Simulation summary

At the PET-OMat-S (machine-learned potential) level, cubic GeTiO₄ [F4̄3m, no. 216] shows a longitudinal sound velocity v_l (polycrystalline) of 7.567 km s⁻¹, a shear sound speed (polycrystalline) of 3.128 km s⁻¹ and an elastic-constant Debye temperature T_D of 369.8 K. According to SevenNet-0 (machine-learned potential), cubic PbCa₃F₈ [Pm3̄m, no. 221] has a longitudinal sound velocity v_l (polycrystalline) of 5.066 km s⁻¹, a shear sound speed (polycrystalline) of 2.605 km s⁻¹ and an elastic-constant Debye temperature T_D of 353.3 K. According to rigid-ion Morse (force field), MgZnSc4O8 [F-43m] has a longitudinal sound velocity v_l (polycrystalline) of 8.108 km s⁻¹, a shear sound speed (polycrystalline) of 4.291 km s⁻¹ and an elastic-constant Debye temperature T_D of 625.0 K. According to SevenNet-l3i5 (machine-learned potential), cubic CoTiPr₂O₆ [Fm3̄m, no. 225] has a longitudinal sound velocity v_l (polycrystalline) of 5.330 km s⁻¹, a shear sound speed (polycrystalline) of 2.406 km s⁻¹ and an elastic-constant Debye temperature T_D of 351.7 K. According to SevenNet-0 (machine-learned potential), cubic Mo₄NbTa [F4̄3m, no. 216] has a longitudinal sound velocity v_l (polycrystalline) of 4.768 km s⁻¹, a shear sound speed (polycrystalline) of 1.601 km s⁻¹ and an elastic-constant Debye temperature T_D of 209.4 K. According to PBEsol, AlAs has a longitudinal sound velocity v_l (polycrystalline) of 5.814 km s⁻¹, a shear sound speed (polycrystalline) of 3.263 km s⁻¹ and an elastic-constant Debye temperature T_D of 380.3 K. In the lab, it shows a longitudinal speed of sound of 5.7 km/s (approximate, derived from GaAs/AlAs superlattice line frequencies with elastic model, along growth axis, Raman folded acoustic phonons) and a Debye temperature of 417 K (cubic, 300 K). According to PET-OMat-S (machine-learned potential), C15 CaPt2 [Fd-3m] has a longitudinal sound velocity v_l (polycrystalline) of 3.964 km s⁻¹, a shear sound speed (polycrystalline) of 2.053 km s⁻¹ and an elastic-constant Debye temperature T_D of 256.1 K. At the GFN1-xTB (tight binding) level, orthorhombic In₃P₂As [C222₁, no. 20] shows a longitudinal sound velocity v_l (polycrystalline) of 4.288 km s⁻¹, a shear sound speed (polycrystalline) of 2.074 km s⁻¹ and an elastic-constant Debye temperature T_D of 231.2 K.